Relaxed structures from a DFT study of these cases:
- MoCl5 adsorbed on hydroxylated hexagonal La2O3(0001), with 10.0 OH per nm²
- the reaction MoCl5 → MoCl4* + Cl* on hydroxylated hexagonal La2O3(0001), with 10.0 OH per nm²
- the reaction O-H* + MoCl5 → O-MoCl4* + HCl on hydroxylated hexagonal La2O3(0001), with 10.0 OH per nm²

They can include metastable forms and reference structures, such as a clean host or a free molecule. Learned potentials proposed many of the starting structures, and made any amorphous part.

A slab (Cl5H12La36MoO60, net moment 1 μB), relaxed in r2SCAN+rVV10 with the first 45 atoms held:
114
Lattice="11.7859 0 0 -5.893 10.2069 0 0 0 32.5" pbc="T T F"
O 1.963 1.134 6
O 5.892 1.134 6
O 9.82 1.134 6
O -0.001 4.536 6
O 3.927 4.536 6
O 7.856 4.536 6
O -1.966 7.938 6
O 1.963 7.938 6
O 5.892 7.938 6
La -0.001 2.267 6.603
La 3.928 2.267 6.603
La 7.856 2.267 6.603
La -1.965 5.67 6.603
La 1.963 5.67 6.603
La 5.892 5.67 6.603
La -3.93 9.072 6.603
La -0.001 9.072 6.603
La 3.928 9.072 6.603
O 3.926 0 8.106
O 7.855 0 8.106
O 11.784 0 8.106
O 1.962 3.402 8.106
O 5.891 3.402 8.106
O 9.82 3.402 8.106
O -0.002 6.805 8.106
O 3.926 6.805 8.106
O 7.855 6.805 8.106
La 1.96 1.131 9.585
La 5.888 1.131 9.585
La 9.817 1.131 9.585
La -0.005 4.533 9.585
La 3.924 4.533 9.585
La 7.853 4.533 9.585
La -1.969 7.936 9.585
La 1.96 7.936 9.585
La 5.888 7.936 9.585
O -0.004 2.265 10.241
O 3.924 2.265 10.241
O 7.853 2.265 10.241
O -1.968 5.668 10.241
O 1.96 5.668 10.241
O 5.889 5.668 10.241
O -3.933 9.07 10.241
O -0.004 9.07 10.241
O 3.924 9.07 10.241
O 5.874 1.048 12.004
O 1.905 1.174 12.001
O 9.877 1.151 12.004
O 5.889 7.944 11.983
O 3.97 4.575 12.121
O 7.816 4.578 12.11
O -1.931 7.877 12.122
O 1.925 7.916 12.121
O -0.006 4.57 12.19
La 3.921 2.204 12.638
La -0.018 2.234 12.749
La 7.871 2.205 12.677
La 2.017 5.666 12.747
La 5.896 5.779 12.727
La -3.968 9.097 12.741
La -0.018 9.07 12.667
La -2.028 5.622 12.79
La 3.967 9.101 12.76
O 5.884 2.827 14.134
O 2.347 3.329 14.119
O 5.91 10.101 14.213
O 3.585 0.195 14.316
O 9.331 3.182 14.256
O 4.036 7.145 14.283
O -4.011 7.235 14.335
O 8.202 0.171 14.394
H 1.484 3.295 14.625
H 5.881 3.663 14.66
O -0.048 8.709 14.996
O 5.913 5.215 15.247
O -1.652 5.788 15.24
O 1.646 5.83 15.205
O 0.241 2.63 15.38
La 9.876 1.409 15.727
La 5.836 0.828 15.757
La 2.025 1.121 15.817
La 8.108 4.6 15.845
La 3.715 4.813 15.779
La 5.883 7.72 15.795
La 2.033 8.103 15.936
La -2.073 7.983 15.981
O 4.017 2.492 16.428
La -0.017 4.779 16.526
O 7.49 2.372 16.598
O 4.236 9.411 16.696
O -4.313 9.22 16.799
O 3.939 6.685 17.221
O -1.932 3.449 17.292
O 7.952 6.513 17.282
O -0.007 7.139 17.326
O -1.691 10.042 17.286
H 4.086 2.453 17.401
O 1.392 9.919 17.415
H 7.634 2.09 17.509
H 4.049 9.306 17.637
H -4.158 9.29 17.747
O 2.212 4.223 17.804
H 0.802 9.601 18.108
H 4.101 0.146 18.192
H 3.852 6.562 18.178
H 7.894 6.55 18.241
H -1.86 3.383 18.252
H 0.018 7.121 18.29
Cl 1.15 1.649 18.639
Cl 4.341 2.832 19.51
Mo 2.179 3.837 19.514
Cl -0.078 4.801 19.596
Cl 3.069 5.824 20.316
Cl 1.703 2.895 21.572

A slab (Cl5H12La36MoO60, net moment 1 μB), relaxed in r2SCAN+rVV10 with the first 45 atoms held:
114
Lattice="11.7859 0 0 -5.893 10.2069 0 0 0 32.5" pbc="T T F"
O 1.963 1.134 6
O 5.892 1.134 6
O 9.82 1.134 6
O -0.001 4.536 6
O 3.927 4.536 6
O 7.856 4.536 6
O -1.966 7.938 6
O 1.963 7.938 6
O 5.892 7.938 6
La -0.001 2.267 6.603
La 3.928 2.267 6.603
La 7.856 2.267 6.603
La -1.965 5.67 6.603
La 1.963 5.67 6.603
La 5.892 5.67 6.603
La -3.93 9.072 6.603
La -0.001 9.072 6.603
La 3.928 9.072 6.603
O 3.926 0 8.106
O 7.855 0 8.106
O 11.784 0 8.106
O 1.962 3.402 8.106
O 5.891 3.402 8.106
O 9.82 3.402 8.106
O -0.002 6.805 8.106
O 3.926 6.805 8.106
O 7.855 6.805 8.106
La 1.96 1.131 9.585
La 5.888 1.131 9.585
La 9.817 1.131 9.585
La -0.005 4.533 9.585
La 3.924 4.533 9.585
La 7.853 4.533 9.585
La -1.969 7.936 9.585
La 1.96 7.936 9.585
La 5.888 7.936 9.585
O -0.004 2.265 10.241
O 3.924 2.265 10.241
O 7.853 2.265 10.241
O -1.968 5.668 10.241
O 1.96 5.668 10.241
O 5.889 5.668 10.241
O -3.933 9.07 10.241
O -0.004 9.07 10.241
O 3.924 9.07 10.241
O 5.891 7.929 11.949
O 5.86 1.047 12.013
O 1.901 1.171 12.04
O 9.876 1.184 12.027
O 3.973 4.568 12.099
O 7.779 4.566 12.068
O -1.887 7.862 12.132
O 1.945 7.912 12.151
O -0.003 4.566 12.274
La 3.898 2.235 12.685
La 7.84 2.213 12.696
La 5.886 5.777 12.72
La -3.948 9.07 12.691
La 0.008 9.079 12.69
La 4.002 9.121 12.73
La -0.018 2.249 12.772
La -2.071 5.617 12.763
La 2.049 5.642 12.791
O 5.826 2.732 14.222
O -5.677 9.881 14.186
O 2.453 3.25 14.348
O 9.143 3.285 14.341
O -3.971 7.111 14.269
O 4.06 7.3 14.281
O 3.628 0.038 14.369
O 8.156 0.232 14.397
H 5.884 3.609 14.673
O 0.054 8.665 15.074
O 5.837 5.186 15.194
O -1.564 5.85 15.185
O 1.732 5.857 15.183
O -0.15 2.391 15.272
La 1.832 1.187 15.591
La 5.934 7.792 15.74
La 5.835 0.774 15.834
La 8.067 4.732 15.848
La -2.113 8.041 15.78
La 2.215 8.063 15.838
La 9.548 1.45 15.938
La 3.746 4.587 15.925
La 0.024 4.533 16.103
O 3.915 2.167 16.626
O 7.254 2.585 16.723
O 4.503 9.52 16.699
O -4.089 9.328 16.785
O 4.016 6.746 17.13
O -1.972 3.617 17.301
O 7.944 6.648 17.251
O 1.814 10.077 17.267
H 3.909 2.226 17.593
O 0.245 7.293 17.636
H 4.188 9.346 17.593
O -1.108 9.505 17.565
H 7.384 2.484 17.673
H -4.142 9.322 17.745
O 1.941 4.766 17.784
H -0.212 8.177 17.809
H 3.972 6.651 18.09
H -3.847 6.748 18.206
H 1.487 9.978 18.166
H -1.816 3.672 18.251
H -1.645 9.851 18.283
Cl 1.141 2.107 18.418
H 0.288 6.84 18.494
Cl 4.392 3.887 19.117
Mo 2.011 4.357 19.472
Cl -0.283 4.939 19.811
Cl 2.626 6.405 20.351
Cl 2.097 3.048 21.367

A slab (Cl5H12La36MoO60, net moment 1 μB), relaxed in r2SCAN+rVV10 with the first 45 atoms held:
114
Lattice="11.7859 0 0 -5.893 10.2069 0 0 0 32.5" pbc="T T F"
O 1.963 1.134 6
O 5.892 1.134 6
O 9.82 1.134 6
O -0.001 4.536 6
O 3.927 4.536 6
O 7.856 4.536 6
O -1.966 7.938 6
O 1.963 7.938 6
O 5.892 7.938 6
La -0.001 2.267 6.603
La 3.928 2.267 6.603
La 7.856 2.267 6.603
La -1.965 5.67 6.603
La 1.963 5.67 6.603
La 5.892 5.67 6.603
La -3.93 9.072 6.603
La -0.001 9.072 6.603
La 3.928 9.072 6.603
O 3.926 0 8.106
O 7.855 0 8.106
O 11.784 0 8.106
O 1.962 3.402 8.106
O 5.891 3.402 8.106
O 9.82 3.402 8.106
O -0.002 6.805 8.106
O 3.926 6.805 8.106
O 7.855 6.805 8.106
La 1.96 1.131 9.585
La 5.888 1.131 9.585
La 9.817 1.131 9.585
La -0.005 4.533 9.585
La 3.924 4.533 9.585
La 7.853 4.533 9.585
La -1.969 7.936 9.585
La 1.96 7.936 9.585
La 5.888 7.936 9.585
O -0.004 2.265 10.241
O 3.924 2.265 10.241
O 7.853 2.265 10.241
O -1.968 5.668 10.241
O 1.96 5.668 10.241
O 5.889 5.668 10.241
O -3.933 9.07 10.241
O -0.004 9.07 10.241
O 3.924 9.07 10.241
O 5.903 1.031 12.038
O 9.882 1.14 12.03
O 5.907 7.963 11.974
O 1.866 1.161 12.069
O 4.006 4.561 12.053
O 7.809 4.556 12.109
O -1.966 7.919 12.123
O 1.902 7.885 12.13
O -0.01 4.581 12.221
La 3.913 2.223 12.684
La 7.884 2.212 12.664
La 2.08 5.626 12.749
La 5.884 5.79 12.743
La -3.976 9.095 12.749
La -0.013 9.053 12.66
La -0.036 2.294 12.765
La -2.058 5.649 12.75
La 3.95 9.059 12.78
O 5.935 2.814 14.183
O 4.054 7.068 14.226
O 9.332 3.119 14.293
O 2.614 3.297 14.328
O -4.076 7.243 14.279
O 3.67 0.297 14.412
O 8.184 0.08 14.503
O 5.587 9.803 14.46
H 5.902 3.685 14.666
O -0.041 8.691 15.027
O -1.723 5.79 15.108
O 1.639 5.891 15.095
O 0.106 2.398 15.213
O 5.933 5.177 15.265
La 5.878 0.822 15.658
La 9.913 1.308 15.739
La 3.717 4.707 15.832
La 5.935 7.734 15.777
La 2.091 1.435 15.864
La 8.111 4.517 15.85
La 1.993 7.974 15.901
La -2.072 7.945 15.969
La 0 4.622 16.165
O -4.086 9.321 16.624
O 7.589 2.216 16.666
O 4.333 2.41 16.713
O 3.864 6.762 17.109
O 8.008 6.508 17.181
O -1.879 3.572 17.289
O 1.968 3.703 17.337
O 0.007 6.881 17.256
O 4.058 9.558 17.506
O -1.313 9.757 17.544
H 7.784 2.124 17.609
H -4.267 9.258 17.573
H 4.316 2.401 17.676
O 1.123 9.623 17.672
H 0.106 9.584 17.877
H 7.856 6.619 18.124
H 3.888 6.877 18.067
H 9.855 3.236 18.191
H 0.056 7.114 18.189
Cl 0.18 1.269 18.345
H 1.91 3.519 18.279
H -1.851 10.068 18.275
H 1.574 10.099 18.39
Cl 6.131 8.027 19.097
Mo 4.449 9.728 19.204
Cl 8.699 1.281 19.538
Cl 2.957 8.161 20.049
Cl 11.234 0.148 21.265

A slab (Cl5H12La36MoO60, net moment 1 μB), relaxed in r2SCAN+rVV10 with the first 45 atoms held:
114
Lattice="11.7859 0 0 -5.893 10.2069 0 0 0 32.5" pbc="T T F"
O 1.963 1.134 6
O 5.892 1.134 6
O 9.82 1.134 6
O -0.001 4.536 6
O 3.927 4.536 6
O 7.856 4.536 6
O -1.966 7.938 6
O 1.963 7.938 6
O 5.892 7.938 6
La -0.001 2.267 6.603
La 3.928 2.267 6.603
La 7.856 2.267 6.603
La -1.965 5.67 6.603
La 1.963 5.67 6.603
La 5.892 5.67 6.603
La -3.93 9.072 6.603
La -0.001 9.072 6.603
La 3.928 9.072 6.603
O 3.926 0 8.106
O 7.855 0 8.106
O 11.784 0 8.106
O 1.962 3.402 8.106
O 5.891 3.402 8.106
O 9.82 3.402 8.106
O -0.002 6.805 8.106
O 3.926 6.805 8.106
O 7.855 6.805 8.106
La 1.96 1.131 9.585
La 5.888 1.131 9.585
La 9.817 1.131 9.585
La -0.005 4.533 9.585
La 3.924 4.533 9.585
La 7.853 4.533 9.585
La -1.969 7.936 9.585
La 1.96 7.936 9.585
La 5.888 7.936 9.585
O -0.004 2.265 10.241
O 3.924 2.265 10.241
O 7.853 2.265 10.241
O -1.968 5.668 10.241
O 1.96 5.668 10.241
O 5.889 5.668 10.241
O -3.933 9.07 10.241
O -0.004 9.07 10.241
O 3.924 9.07 10.241
O 9.839 1.146 11.948
O 1.917 1.14 11.974
O 5.89 1.074 12.011
O 5.899 7.962 11.982
O -1.935 7.925 12.134
O 1.916 7.908 12.068
O 3.959 4.541 12.21
O 0.003 4.582 12.174
O 7.839 4.553 12.195
La -0.018 2.211 12.747
La 3.871 2.18 12.7
La 7.903 2.199 12.686
La -2.005 5.66 12.737
La 2.013 5.683 12.692
La 5.898 5.799 12.748
La 0.019 9.098 12.678
La 3.946 9.092 12.732
La -3.977 9.119 12.758
O 11.567 0.072 14.146
O 5.883 2.784 14.143
O 8.083 0.146 14.255
O 9.8 3.043 14.329
O 4.069 7.105 14.269
O -4.063 7.264 14.299
O 3.66 0.219 14.38
O 2.124 3.008 14.397
H 5.923 3.624 14.66
O 1.621 5.796 15.045
O -0.013 8.597 15.019
O -1.734 5.763 15.122
O 5.967 5.166 15.215
La 3.69 4.645 15.639
La 5.947 0.748 15.718
La 9.822 1.078 15.703
La 8.096 4.597 15.846
La 5.865 7.609 15.845
La -2.096 7.953 15.902
La 2.294 1.319 16.055
La 0.033 4.527 16.058
La 1.954 7.878 16.085
O 7.761 2.273 16.433
O 4.485 2.522 16.613
O 0.028 2.067 16.689
O 4.115 9.115 16.748
O -4.385 9.33 16.671
O 3.91 6.415 17.207
O 7.899 6.625 17.15
O 0 6.711 17.244
O 2.135 3.81 17.278
O -1.744 9.991 17.271
H 7.734 2.269 17.403
O 1.277 9.786 17.421
H -0.104 2.053 17.65
H 4.464 2.582 17.575
H -4.104 9.149 17.575
O -1.953 4.048 17.667
H 4.105 9.219 17.707
H 7.679 0.002 18.122
H 7.929 6.44 18.098
H -1.244 9.944 18.093
H 1.974 3.861 18.226
H 3.906 6.227 18.15
H -0.147 6.723 18.198
Cl 9.576 1.384 18.905
Cl 7.178 4.058 18.895
Mo -2.17 3.882 19.4
Cl 0.132 3.685 19.854
Cl -2.11 6.157 19.926
Cl 8.956 3.214 21.509

A slab (Cl5H12La36MoO60, net moment 1 μB), relaxed in r2SCAN+rVV10 with the first 45 atoms held:
114
Lattice="11.7859 0 0 -5.893 10.2069 0 0 0 32.5" pbc="T T F"
O 1.963 1.134 6
O 5.892 1.134 6
O 9.82 1.134 6
O -0.001 4.536 6
O 3.927 4.536 6
O 7.856 4.536 6
O -1.966 7.938 6
O 1.963 7.938 6
O 5.892 7.938 6
La -0.001 2.267 6.603
La 3.928 2.267 6.603
La 7.856 2.267 6.603
La -1.965 5.67 6.603
La 1.963 5.67 6.603
La 5.892 5.67 6.603
La -3.93 9.072 6.603
La -0.001 9.072 6.603
La 3.928 9.072 6.603
O 3.926 0 8.106
O 7.855 0 8.106
O 11.784 0 8.106
O 1.962 3.402 8.106
O 5.891 3.402 8.106
O 9.82 3.402 8.106
O -0.002 6.805 8.106
O 3.926 6.805 8.106
O 7.855 6.805 8.106
La 1.96 1.131 9.585
La 5.888 1.131 9.585
La 9.817 1.131 9.585
La -0.005 4.533 9.585
La 3.924 4.533 9.585
La 7.853 4.533 9.585
La -1.969 7.936 9.585
La 1.96 7.936 9.585
La 5.888 7.936 9.585
O -0.004 2.265 10.241
O 3.924 2.265 10.241
O 7.853 2.265 10.241
O -1.968 5.668 10.241
O 1.96 5.668 10.241
O 5.889 5.668 10.241
O -3.933 9.07 10.241
O -0.004 9.07 10.241
O 3.924 9.07 10.241
O 5.886 1.026 12.011
O 1.911 1.187 12.016
O 9.862 1.182 12.028
O 5.878 7.948 11.953
O 3.989 4.559 12.094
O 7.769 4.567 12.086
O 0.016 4.56 12.234
O -1.918 7.883 12.177
O 1.934 7.897 12.16
La 3.922 2.208 12.673
La 7.852 2.218 12.692
La -2.041 5.591 12.73
La 5.882 5.795 12.729
La -4.005 9.127 12.706
La 0.005 9.062 12.686
La 3.997 9.13 12.75
La -0.018 2.221 12.82
La 2.056 5.622 12.76
O -5.815 10.072 14.084
O 5.854 2.689 14.255
O 2.553 3.186 14.334
O 9.248 3.273 14.271
O -4.071 7.199 14.286
O 4.085 7.278 14.293
O 3.615 0.096 14.429
O 8.117 0.257 14.496
H 5.895 3.582 14.686
O -1.63 5.915 15.096
O 0.048 8.694 15.091
O 5.87 5.145 15.207
O 1.791 5.815 15.152
O -0.048 2.483 15.386
La 1.933 1.365 15.748
La -2.195 8.063 15.67
La 5.952 0.767 15.819
La 8.107 4.694 15.797
La 5.882 7.722 15.793
La 9.733 1.459 15.878
La 3.725 4.525 15.909
La 2.18 7.972 15.889
La 0.023 4.729 16.251
O 4.249 9.353 16.616
O 4.155 2.139 16.743
O 7.531 2.424 16.654
O -4.183 9.404 16.782
O 3.978 6.556 17.177
O 7.897 6.69 17.185
O -1.953 3.92 17.35
O 1.868 3.578 17.387
O 0.318 7.034 17.438
H 7.458 2.376 17.621
O -1.078 9.231 17.65
H 4.233 9.346 17.585
H 4.288 2.116 17.701
H -0.445 8.42 17.686
H -4.081 9.102 17.691
O 1.697 9.798 17.813
H -3.769 6.621 18.137
H 3.901 6.808 18.108
H 9.671 3.503 18.205
H 2.044 3.423 18.319
H 0.508 6.926 18.381
H -1.076 9.605 18.543
Cl 9.738 1.316 18.934
Cl 6.053 1.54 19.293
Mo 1.947 9.988 19.532
Cl 3.598 8.327 19.818
Cl 0.344 8.495 20.353
Cl 8.133 0.732 21.629

A slab (H12La36O60), relaxed in r2SCAN+rVV10 with the first 45 atoms held:
108
Lattice="11.7859 0 0 -5.893 10.2069 0 0 0 32.5" pbc="T T F"
O 1.963 1.134 6
O 5.892 1.134 6
O 9.82 1.134 6
O -0.001 4.536 6
O 3.927 4.536 6
O 7.856 4.536 6
O -1.966 7.938 6
O 1.963 7.938 6
O 5.892 7.938 6
La -0.001 2.267 6.603
La 3.928 2.267 6.603
La 7.856 2.267 6.603
La -1.965 5.67 6.603
La 1.963 5.67 6.603
La 5.892 5.67 6.603
La -3.93 9.072 6.603
La -0.001 9.072 6.603
La 3.928 9.072 6.603
O 3.926 0 8.106
O 7.855 0 8.106
O 11.784 0 8.106
O 1.962 3.402 8.106
O 5.891 3.402 8.106
O 9.82 3.402 8.106
O -0.002 6.805 8.106
O 3.926 6.805 8.106
O 7.855 6.805 8.106
La 1.96 1.131 9.585
La 5.888 1.131 9.585
La 9.817 1.131 9.585
La -0.005 4.533 9.585
La 3.924 4.533 9.585
La 7.853 4.533 9.585
La -1.969 7.936 9.585
La 1.96 7.936 9.585
La 5.888 7.936 9.585
O -0.004 2.265 10.241
O 3.924 2.265 10.241
O 7.853 2.265 10.241
O -1.968 5.668 10.241
O 1.96 5.668 10.241
O 5.889 5.668 10.241
O -3.933 9.07 10.241
O -0.004 9.07 10.241
O 3.924 9.07 10.241
O 5.882 1.046 12.006
O 1.905 1.177 12.016
O 9.863 1.163 12.021
O 5.911 7.932 11.986
O 3.991 4.575 12.106
O 7.819 4.598 12.108
O 1.902 7.888 12.109
O -0.013 4.565 12.207
O -1.95 7.897 12.162
La -0.016 2.238 12.723
La 3.938 2.207 12.655
La 7.854 2.229 12.667
La -0.002 9.065 12.664
La 3.948 9.075 12.736
La -2.029 5.621 12.819
La 2.036 5.651 12.755
La 5.888 5.771 12.759
La -3.991 9.124 12.767
O 2.426 3.369 14.147
O 5.898 2.84 14.166
O 5.677 9.935 14.236
O 9.25 3.197 14.3
O 4.022 7.159 14.312
O 8.118 0.11 14.356
O 3.642 0.39 14.441
O -4.001 7.417 14.414
H 1.531 3.265 14.571
H 5.904 3.698 14.672
O -0.096 8.644 15.002
O 0.227 2.507 15.211
O 1.622 5.872 15.158
O 5.996 5.218 15.257
O -1.748 5.758 15.264
La 9.954 1.316 15.592
La 5.903 0.802 15.709
La 5.858 7.836 15.783
La 3.699 4.783 15.899
La 2.018 8.068 15.881
La 8.124 4.508 15.962
La -2.115 7.959 15.951
La 2.236 1.432 16.085
La 0.1 4.65 16.463
O 7.727 2.165 16.71
O 4.557 2.583 16.686
O 4.092 9.436 16.789
O -4.499 9.52 16.897
O 2.067 3.589 17.096
O 7.887 6.627 17.298
O 3.883 6.699 17.302
O -1.771 10.04 17.339
O -1.74 3.401 17.414
O -0.02 7.005 17.419
H 7.703 1.604 17.5
O 1.254 9.796 17.513
H 4.286 2.583 17.611
H -4.089 9.3 17.74
H 3.787 9.35 17.698
H 0.559 9.292 17.952
H 9.591 3.032 18.174
H -1.447 10.201 18.229
H 7.83 6.653 18.257
H 3.843 6.764 18.259
H 0.008 7.132 18.372

A slab (H12La36O60), relaxed in r2SCAN+rVV10 with the first 45 atoms held:
108
Lattice="11.7859 0 0 -5.893 10.2069 0 0 0 32.5" pbc="T T F"
O 1.963 1.134 6
O 5.892 1.134 6
O 9.82 1.134 6
O -0.001 4.536 6
O 3.927 4.536 6
O 7.856 4.536 6
O -1.966 7.938 6
O 1.963 7.938 6
O 5.892 7.938 6
La -0.001 2.267 6.603
La 3.928 2.267 6.603
La 7.856 2.267 6.603
La -1.965 5.67 6.603
La 1.963 5.67 6.603
La 5.892 5.67 6.603
La -3.93 9.072 6.603
La -0.001 9.072 6.603
La 3.928 9.072 6.603
O 3.926 0 8.106
O 7.855 0 8.106
O 11.784 0 8.106
O 1.962 3.402 8.106
O 5.891 3.402 8.106
O 9.82 3.402 8.106
O -0.002 6.805 8.106
O 3.926 6.805 8.106
O 7.855 6.805 8.106
La 1.96 1.131 9.585
La 5.888 1.131 9.585
La 9.817 1.131 9.585
La -0.005 4.533 9.585
La 3.924 4.533 9.585
La 7.853 4.533 9.585
La -1.969 7.936 9.585
La 1.96 7.936 9.585
La 5.888 7.936 9.585
O -0.004 2.265 10.241
O 3.924 2.265 10.241
O 7.853 2.265 10.241
O -1.968 5.668 10.241
O 1.96 5.668 10.241
O 5.889 5.668 10.241
O -3.933 9.07 10.241
O -0.004 9.07 10.241
O 3.924 9.07 10.241
O 5.861 1.045 11.997
O 1.897 1.168 12.033
O 9.898 1.202 12.017
O 5.877 7.93 11.954
O 3.969 4.555 12.125
O 7.771 4.58 12.076
O 1.942 7.892 12.123
O -1.89 7.872 12.181
O 0.011 4.56 12.294
La 3.912 2.202 12.696
La 7.839 2.208 12.686
La -2.062 5.61 12.741
La 5.881 5.784 12.732
La -3.979 9.084 12.697
La 0.041 9.089 12.698
La 3.969 9.136 12.733
La -0.01 2.236 12.8
La 2.054 5.652 12.784
O 8.154 0.232 14.21
O 6.059 9.888 14.227
O 5.846 2.672 14.286
O -4.041 7.128 14.289
O 4.048 7.361 14.336
O 3.542 0.008 14.394
O 2.521 3.127 14.391
O 9.148 3.269 14.351
H 5.873 3.574 14.692
O -1.638 5.872 15.141
O 0.054 8.629 15.076
O 5.812 5.158 15.199
O 1.8 5.75 15.184
O -0.125 2.362 15.332
La 1.854 1.218 15.69
La 5.875 7.821 15.736
La -2.152 8.054 15.66
La 8.049 4.722 15.813
La 5.989 0.726 15.931
La 9.533 1.373 15.872
La 3.694 4.481 15.943
La 2.178 8.042 15.95
La 0.01 4.581 16.113
O 4.076 2.036 16.84
O 7.31 2.643 16.832
O -3.994 9.371 16.89
O 4.58 9.529 16.871
O 1.884 10.117 17.015
O 3.969 6.616 17.229
O 7.909 6.688 17.287
O -1.901 3.638 17.378
O 1.83 3.596 17.471
O 0.362 6.957 17.572
H -4.029 8.78 17.649
H 3.959 9.496 17.61
H 7.529 2.266 17.691
O -0.946 9.058 17.741
H 3.844 2.111 17.77
H -0.324 8.176 17.799
H -3.765 6.547 18.231
H 4.037 6.748 18.178
H 9.608 3.589 18.296
H 1.818 3.41 18.413
H 0.695 6.669 18.428
H -1.337 9.231 18.599

A slab (Cl4H11La36MoO60, net moment 1 μB), relaxed in r2SCAN+rVV10 with the first 45 atoms held:
112
Lattice="11.7859 0 0 -5.893 10.2069 0 0 0 32.5" pbc="T T F"
O 1.963 1.134 6
O 5.892 1.134 6
O 9.82 1.134 6
O -0.001 4.536 6
O 3.927 4.536 6
O 7.856 4.536 6
O -1.966 7.938 6
O 1.963 7.938 6
O 5.892 7.938 6
La -0.001 2.267 6.603
La 3.928 2.267 6.603
La 7.856 2.267 6.603
La -1.965 5.67 6.603
La 1.963 5.67 6.603
La 5.892 5.67 6.603
La -3.93 9.072 6.603
La -0.001 9.072 6.603
La 3.928 9.072 6.603
O 3.926 0 8.106
O 7.855 0 8.106
O 11.784 0 8.106
O 1.962 3.402 8.106
O 5.891 3.402 8.106
O 9.82 3.402 8.106
O -0.002 6.805 8.106
O 3.926 6.805 8.106
O 7.855 6.805 8.106
La 1.96 1.131 9.585
La 5.888 1.131 9.585
La 9.817 1.131 9.585
La -0.005 4.533 9.585
La 3.924 4.533 9.585
La 7.853 4.533 9.585
La -1.969 7.936 9.585
La 1.96 7.936 9.585
La 5.888 7.936 9.585
O -0.004 2.265 10.241
O 3.924 2.265 10.241
O 7.853 2.265 10.241
O -1.968 5.668 10.241
O 1.96 5.668 10.241
O 5.889 5.668 10.241
O -3.933 9.07 10.241
O -0.004 9.07 10.241
O 3.924 9.07 10.241
O 5.898 1.048 12.032
O 1.888 1.172 12.036
O 9.884 1.17 12.04
O 5.888 7.923 11.961
O 3.988 4.579 12.08
O 7.807 4.578 12.098
O -1.937 7.899 12.127
O 1.907 7.893 12.132
O -0.007 4.548 12.256
La 3.902 2.227 12.673
La 7.882 2.227 12.679
La 2.041 5.63 12.733
La 5.892 5.772 12.719
La -0.014 9.068 12.654
La 3.977 9.102 12.745
La 0.001 2.224 12.847
La -2.039 5.64 12.757
La -4.001 9.109 12.753
O 5.893 2.839 14.156
O 5.831 9.88 14.15
O 2.543 3.238 14.33
O 9.288 3.22 14.326
O 3.989 7.196 14.311
O -4.017 7.276 14.34
O 3.676 0.275 14.412
O 8.127 0.208 14.471
H 5.9 3.694 14.659
O -0.016 8.705 15.026
O -1.697 5.849 15.148
O 1.648 5.861 15.1
O 5.925 5.232 15.216
O 0.056 2.346 15.408
La 5.852 0.843 15.643
La 5.876 7.817 15.738
La 9.781 1.39 15.831
La 3.715 4.715 15.798
La 8.1 4.659 15.844
La 2.056 7.975 15.847
La 2.15 1.428 15.906
La -2.077 8.024 15.924
La 0.003 4.637 16.198
O 7.544 2.315 16.683
O 4.396 2.55 16.688
O 4.06 9.344 16.758
O -4.423 9.47 16.797
O 3.868 6.603 17.245
O 7.915 6.671 17.247
O 0.032 6.954 17.286
O -1.639 10.038 17.3
O 1.915 3.624 17.377
O -1.904 3.662 17.365
H 4.396 2.329 17.626
H 7.481 2.384 17.644
H 4.144 9.219 17.711
H -4.084 9.295 17.681
O 1.286 9.789 17.73
H 7.896 6.649 18.208
H 3.775 6.796 18.183
H 0.027 7.125 18.234
H -1.427 9.987 18.239
H 9.679 3.387 18.265
H 2.181 3.653 18.3
Mo 1.522 10.043 19.375
Cl 9.399 1.113 19.455
Cl 6.294 1.841 19.819
Cl 2.841 8.256 20.084
Cl -0.276 8.961 20.375
